Simulation summary

PbO (P212121, no. 19), (010) surface, 8.2 Å thin film by DFT-PBEsol => CBM depth below vacuum 2.44 eV
In4Ga3P3As4 (Cm), neutral P-on-Ga antisite (site 1 of 3), 42-atom cell by DFT-r2SCAN => average outward displacement of the defect's nearest neighbors 0.043 Å, maximum host-atom displacement 0.217 Å